Formula & Space group & System & Functional & Formation enthalpy [eV] \\
\hline
Ti3AlC2 & P63/mmc & neutral Al vacancy, Al-rich & r2SCAN & 2.9 \\